{"compound": "Si3N4", "system": "recoiling Si atom, β-Si3N4 structure, bonded to 4 N, 182-atom cell at 0 K, kicked about 3° off the line of one of its bonds, away from that neighbour, 68° from pointing at a bonded neighbour, 87° from the c axis, on a line that passes 1.4 Å from the N atom 4.8 Å ahead", "method": "r²SCAN molecular dynamics", "largest single-atom E_kin excluding the struck atom, following a recoil of 11.9 eV [eV]": 2.4, "largest single-atom E_kin excluding the struck atom, following a recoil of 14.3 eV [eV]": 2.5, "largest single-atom E_kin excluding the struck atom, following a recoil of 17.2 eV [eV]": 3.4, "largest single-atom E_kin excluding the struck atom, following a recoil of 20.6 eV [eV]": 5.7, "largest single-atom E_kin excluding the struck atom, following a recoil of 24.8 eV [eV]": 6.4, "largest single-atom E_kin excluding the struck atom, following a recoil of 29.7 eV [eV]": 4.8}
{"compound": "silicon (Si)", "space_group": "Fd-3m", "system": "recoiling Si atom, bonded to 4 Si, 144-atom cell at 0 K, kicked about 3° off [211], 22° from pointing at a bonded neighbour, on a line that passes 0.9 Å from the Si atom 2.2 Å ahead", "method": "r²SCAN molecular dynamics", "largest single-atom E_kin excluding the struck atom, following a recoil of 6.91 eV [eV]": 3.4, "largest single-atom E_kin excluding the struck atom, following a recoil of 8.29 eV [eV]": 3.8, "largest single-atom E_kin excluding the struck atom, following a recoil of 9.95 eV [eV]": 4.5, "largest single-atom E_kin excluding the struck atom, following a recoil of 11.9 eV [eV]": 5.5, "largest single-atom E_kin excluding the struck atom, following a recoil of 14.3 eV [eV]": 6.6, "largest single-atom E_kin excluding the struck atom, following a recoil of 15.7 eV [eV]": 7.2}